Calculated properties

## In2MoO6 in P42/mnm, (110) surface, ending in O over 2 O
DFT (r2SCAN) results
filled surface-state level above Ev: 0.36 eV
directionally averaged tensile surface stress: 1.1 N/m

## In2Ta3Cl9 in No. 12, indium-site vacancy (VIn), in the growth limit that most favours this defect
r2SCAN+rVV10 with HSE06 band edges results
remark: further charges may be stable
formation energy (charge -1, Fermi level at VBM): 0.49 eV

## MnP-type PdSi in Pnma, neutral Si vacancy, Si-rich
DFT (r2SCAN) results
ΔEf without atomic relaxation: 0.90 eV
change in net magnetisation: 0.0 μ_B

## Cr2Te4O11 in P21/c, (001) surface, ending in O over O and Te, from the bulk band edges
hybrid DFT (HSE06) results
ionization potential: 6.78 eV

## ZrSi2O6 in No. 15, silicon self-interstitial (Si_i)
r2SCAN with HSE06 band edges results
number of unpaired electrons per defect of charge +4: 0.00
number of unpaired electrons per defect of charge +2: 0.00
number of unpaired electrons per defect of charge +1: 1
number of unpaired electrons per defect of charge 0: 0.00
number of unpaired electrons per defect of charge -1: 1
number of unpaired electrons per defect of charge -2: 0.00

## ordered Ba0.5Sr0.5CuSeF in No. 99, substitutional lanthanum impurity at the barium site (LaBa), in the growth limit that most favours this defect
r2SCAN with HSE06 band edges results
remark: further charges may be stable
midgap formation energy: 1.04 eV

## K4BeP2 in R-3m, Al on Be's site, in the growth that favours it most
r2SCAN+rVV10 with HSE06 band edges results
formation energy (charge +1, Fermi level at VBM): -0.09 eV

## Y2CuFeO6 (10-1) in No. 14, 2 O termination above O, from the bulk band edges
hybrid DFT (HSE06) results
ionization potential: 6.30 eV

## tetragonal SrZrO3 (101) in No. 140, a half layer of SrO termination above O, from the bulk band edges
DFT (r2SCAN) results
EA: 2.33 eV

## ScPd (111) in No. 221, Sc termination above Pd
DFT (r2SCAN) results
work function Φ: 2.72 eV

## CdGaSbS (01-18) in No. 160, GaSb termination above CdS, from the bulk band edges
r2SCAN+rVV10 results
EA: 4.31 eV

## C54 TiSi2, titanium-vacancy-assisted migration of titanium-site cobalt
DFT (r2SCAN) results
remark: The search reached its limit of time before it had tried every likely hop, so a lower path is likelier than usual
energy barrier for migration along [1 -1 0]: 4.12 eV
highest saddle-point energy for solute jumps: 3.37 eV
upper-bound migration barrier for 3D percolation: 4.15 eV